cubic FeAl<sub>2</sub> (space group #227); r2SCAN; calculated density: 4.46 g/cc; energy above the convex hull of competing phases: 69 meV/atom; atomisation energy per atom: 4.13 eV atom⁻¹; density of states at the Fermi level: 0.64 per eV per atom
W4Al (space group R-3m); r2SCAN; calculated density: 16.18 g/cc; atomisation energy per atom: 7.10 eV atom⁻¹; density of states at the Fermi level: 0.448 per eV per atom
monoclinic Cs<sub>2</sub>Au<sub>2</sub>CdBi<sub>2</sub> (space group #12); r2SCAN; calculated density: 6.25 g/cc; energy above the convex hull of competing phases: 39 meV/atom; atomisation energy per atom: 2.34 eV atom⁻¹
cubic Gd<sub>3</sub>Ga<sub>5</sub>O<sub>12</sub> (space group #230); r2SCAN; calculated density: 7.10 g/cc; energy above the convex hull of competing phases: -44 meV/atom; atomisation energy per atom: 5.79 eV atom⁻¹; vs experiment: density = 7.085 g/cm³ (garnet, single crystal, 298 K, bulk density)
monoclinic RuWO<sub>5</sub> (space group #12); r²SCAN+rVV10; calculated density: 6.12 g/cc; energy above the convex hull of competing phases: 347 meV/atom; atomisation energy per atom: 5.71 eV atom⁻¹; density of states at the Fermi level: 0.08 per eV per atom
MgNb2N4 (space group P4122); r2SCAN; calculated density: 5.29 g/cc; energy above the convex hull of competing phases: 118 meV/atom; atomisation energy per atom: 5.89 eV atom⁻¹
orthorhombic VNi<sub>8</sub>As<sub>2</sub> (space group #71); PBEsol; calculated density: 8.83 g/cc; energy above the convex hull of competing phases: 46 meV/atom; density of states at the Fermi level: 0.70 per eV per atom
rhombohedral In<sub>3</sub>Ge<sub>2</sub> (space group #166); r2SCAN; calculated density: 6.12 g/cc; atomisation energy per atom: 2.95 eV atom⁻¹; density of states at the Fermi level: 0.29 per eV per atom
monoclinic Zn<sub>3</sub>SnSe<sub>5</sub> (space group #6); r²SCAN+rVV10; calculated density: 5.52 g/cc; energy above the convex hull of competing phases: 22 meV/atom; atomisation energy per atom: 3.13 eV atom⁻¹; density of states at the Fermi level: 0.01 per eV per atom
orthorhombic ordered In<sub>0.25</sub>Ga<sub>0.75</sub>N (space group #26); r2SCAN; calculated density: 6.41 g/cc; energy above the convex hull of competing phases: 28 meV/atom; atomisation energy per atom: 4.25 eV atom⁻¹
LiFeCr4S8 (space group P-1); r2SCAN; calculated density: 3.68 g/cc; energy above the convex hull of competing phases: 45 meV/atom; atomisation energy per atom: 4.14 eV atom⁻¹
hexagonal MgFe<sub>3</sub>Ni<sub>3</sub>P<sub>4</sub> (space group #187); r2SCAN; calculated density: 6.24 g/cc; energy above the convex hull of competing phases: 16 meV/atom; atomisation energy per atom: 4.42 eV atom⁻¹; density of states at the Fermi level: 0.57 per eV per atom
tetragonal CuGa<sub>2</sub>Si<sub>2</sub> (space group #115); r2SCAN; calculated density: 4.72 g/cc; energy above the convex hull of competing phases: 212 meV/atom; atomisation energy per atom: 3.63 eV atom⁻¹; density of states at the Fermi level: 0.29 per eV per atom
ScAs3Se6 (space group Pm); r²SCAN+rVV10; calculated density: 4.98 g/cc; energy above the convex hull of competing phases: 17 meV/atom; atomisation energy per atom: 3.54 eV atom⁻¹
cubic PdSn (space group #198), no spin; r2SCAN; calculated density: 9.99 g/cc; atomisation energy per atom: 4.04 eV atom⁻¹; density of states at the Fermi level: 0.167 per eV per atom
trigonal Ge<sub>2</sub>Sb<sub>2</sub>S<sub>5</sub> (space group #164); optB86b-vdW; calculated density: 4.47 g/cc; energy above the convex hull of competing phases: 86 meV/atom; density of states at the Fermi level: 0.16 per eV per atom
trigonal Cr<sub>2</sub>Ru<sub>3</sub>Al (space group #164); PBEsol; calculated density: 9.37 g/cc; energy above the convex hull of competing phases: 103 meV/atom; density of states at the Fermi level: 1.16 per eV per atom
tetragonal Ti<sub>4</sub>MnAl<sub>3</sub> (space group #123); PBEsol; calculated density: 4.53 g/cc; energy above the convex hull of competing phases: 80 meV/atom; density of states at the Fermi level: 1.19 per eV per atom
LiTi2S3Cl3 (space group P-31m); rev-vdW-DF2; calculated density: 2.84 g/cc; energy above the convex hull of competing phases: 10 meV/atom
HgZn4Se5 (space group I-4); r²SCAN+rVV10; calculated density: 6.04 g/cc; energy above the convex hull of competing phases: 9 meV/atom; atomisation energy per atom: 2.80 eV atom⁻¹
rhombohedral MgZn<sub>2</sub>Be<sub>2</sub>Te<sub>5</sub> (space group #160); r²SCAN+rVV10; calculated density: 5.03 g/cc; atomisation energy per atom: 3.10 eV atom⁻¹
Bi1 Co1 O6 Y1 (space group P4/nmm); r²SCAN+U+rVV10; calculated density: 7.31 g/cc; energy above the convex hull of competing phases: 334 meV/atom; density of states at the Fermi level: 0.17 per eV per atom
trigonal B<sub>4</sub>CN<sub>4</sub> (space group #164); r²SCAN+rVV10; calculated density: 2.33 g/cc; energy above the convex hull of competing phases: 2 meV/atom; atomisation energy per atom: 7.02 eV atom⁻¹; density of states at the Fermi level: 0.00 per eV per atom
rhombohedral Sc<sub>2</sub>V<sub>6</sub>Ru<sub>16</sub>ZnGe<sub>3</sub>Sb<sub>4</sub> (space group #166); r2SCAN; calculated density: 10.00 g/cc; energy above the convex hull of competing phases: 51 meV/atom; atomisation energy per atom: 5.40 eV atom⁻¹
orthorhombic ScGeNbO<sub>6</sub> (space group #61); r2SCAN; calculated density: 5.43 g/cc; energy above the convex hull of competing phases: 25 meV/atom; atomisation energy per atom: 6.31 eV atom⁻¹
Ru2VSi (space group Fm-3m); r2SCAN; calculated density: 9.11 g/cc; energy above the convex hull of competing phases: -76 meV/atom; atomisation energy per atom: 6.13 eV atom⁻¹; density of states at the Fermi level: 0.51 per eV per atom
BiSeO2 (space group Cm); r²SCAN+rVV10; calculated density: 7.76 g/cc; energy above the convex hull of competing phases: 73 meV/atom; atomisation energy per atom: 3.73 eV atom⁻¹
LN-type ZnSnO<sub>3</sub>; r²SCAN+rVV10; calculated density: 6.91 g/cc; atomisation energy per atom: 4.56 eV atom⁻¹
triclinic AgAu<sub>2</sub>BiO (space group #2); r²SCAN+rVV10; calculated density: 12.83 g/cc; energy above the convex hull of competing phases: 62 meV/atom; atomisation energy per atom: 3.66 eV atom⁻¹; density of states at the Fermi level: 0.20 per eV per atom
MgNiZrO4 (space group P21/c); r²SCAN+U; calculated density: 5.18 g/cc; energy above the convex hull of competing phases: 51 meV/atom
tetragonal Si<sub>5</sub>O<sub>6</sub> (space group #115); r²SCAN+U; calculated density: 1.87 g/cc
tetragonal Ta<sub>2</sub>O<sub>5</sub> (space group #141); r2SCAN; calculated density: 7.60 g/cc; atomisation energy per atom: 7.39 eV atom⁻¹; vs experiment: Ta2O5 (phase not stated): density = 8.2 g/cm³ (printed as specific gravity), cohesive energy = 7.16 eV per atom (atomization enthalpy at 298 K, from measured heats, thermochemical cycle)